Computed values

Within PBEsol + Boltzmann transport with a constant mean free path, Zr$_2$Zn [I4/mmm, tetragonal] (geometry optimized at the r²SCAN level) (remark: the same calculation in r2SCAN missed its lab check; the lattice has imaginary phonons at 295 K in one or more functionals) is found to have an apparent carrier density from the size of the mean Hall coefficient at 295 K of 8.22 ×10²² cm⁻³ and a Hall mobility at 295 K per nm of mean free path of 0.751 cm²/(V s).

Within r2SCAN+rVV10//rev-vdW-DF2, Al(N(CH$_3$)$_2$)2Br* → Al(N(CH$_3$)$_2$)Br* + N(CH$_3$)$_2$* on the Al/Sc-terminated Al$_3$Sc(111) surface (remark: this method puts whole depositions too far uphill) is found to have a reaction energy (each species adsorbed separately) of 0.16 eV.

Within LAK ΔSCF on r2SCAN geometries, an O atom (of a hydroxyl; neighbours Ga at 1.95 Å (which has 5 O), Zn at 2.03 Å (5 O), In at 2.26 Å (5 O); H at 1.009 Å; 1.01 Å from the defect) at an O vacancy holding two H (charge +2; as one H on metal and a hydroxyl; the missing O was bonded to 2 In, 1 Ga and 1 Zn; nearest metals Ga at 2.0 Å, In at 2.2 Å, Zn at 2.5 Å, In at 2.5 Å and Zn at 3.2 Å) in amorphous InGaZnO4 (remark: a learned potential made the glass; without the cell's charged background, about 0.2 eV higher per unit of positive charge) is found to have a core-level O 1s binding-energy shift (relative to its element's mean in the defect-free film) of 1.46 eV.

Co on B's site in cubic BAs [F-43m] (net spin 2 μB at charge 0 and 3 μB at charge -1) was studied in HISS, where its mass-weighted displacement ΔQ between the charge states (0/-1) equals 0.96 amu^½ Å and its largest displacement of an atom between the charge states (0/-1) equals 0.04 Å.

monoclinic (P21/c) HfO2 with La on 6.25% of the cation sites and compensating vacancies on 1.56% of the O sites (clamped to the polar phase's (001) plane at +3% biaxial strain, in its own lowest orientation, one quasi-random Hf30La2O63 cell) was studied in DFT-r2SCAN (remark: not checked against measurements), where its mean static permittivity (at fixed strain) equals 19.4, its static permittivity normal to the film (at fixed strain, with its long axis in the film's plane and its twofold axis in the film's plane) equals 21.2, its mean optical permittivity equals 4.51, its lowest principal static permittivity (at fixed strain) equals 16.6, its middle principal static permittivity (at fixed strain) equals 20.0 and its highest principal static permittivity (at fixed strain) equals 21.4.

an adlayer of iPr-dad on Si-terminated CoSi2(111) (1.49 nm² cell, iPr-dad: 1,4-diisopropyl-1,4-diazabutadiene) was studied in optB88-vdW//rev-vdW-DF2 (remark: not checked against measurements; a forced packing, past saturation), where its mean adsorption energy per adsorbate (negative if bound) (2.7 per nm²) equals -1.11 eV and its mean adsorption energy per adsorbate (negative if bound) (3.4 per nm²) equals 1.13 eV.

Pd on Ag(100) in pseudomorphic registry was studied in RPBE (remark: the same calculation in r2SCAN+rVV10 missed its lab check on wetting), where its binding energy per atom of the first monolayer against free atoms (positive if bound) equals 2.82 eV and its energy per atom to bury the first monolayer under the substrate's top layer equals -0.42 eV.

Within transition-state theory with Eckart tunneling on ωB97M-V//ωB97X-D3(BJ), the gas-phase formation of GaHF$_2$ and SiH$_3$SiH$_2$F from GaF$_3$ and Si$_2$H$_6$ via ligand exchange (remark: not checked against measurements; overstated, as the saddle lies below the reactants) is found to have a log10 of the rate constant in cm³ molecule⁻¹ s⁻¹ (100 °C, high-pressure limit) of -14.7, a log10 of the rate constant in cm³ molecule⁻¹ s⁻¹ (200 °C, high-pressure limit) of -14.5, a log10 of the rate constant in cm³ molecule⁻¹ s⁻¹ (300 °C, high-pressure limit) of -14.4 and a log10 of the rate constant in cm³ molecule⁻¹ s⁻¹ (400 °C, high-pressure limit) of -14.2.